DFT results

KHBr₂ (No. 194) | PBEsol | second-order elastic constant C13 9.14 GPa | second-order elastic constant C33 20.65 GPa | second-order elastic constant C44 1.08 GPa | Hill-averaged Poisson ratio 0.416 | vL (polycrystal) 2.323 km s⁻¹ | transverse wave speed cT in a polycrystalline solid 0.879 km s⁻¹
Sc₅CoNi₄ (No. 123) | PBEsol | second-order elastic constant C13 84.19 GPa | second-order elastic constant C33 192.0 GPa | second-order elastic constant C44 54.72 GPa | largest atomic spin magnetic moment 0.459 μB | Hill-averaged Poisson ratio 0.301 | vL (polycrystal) 5.838 km s⁻¹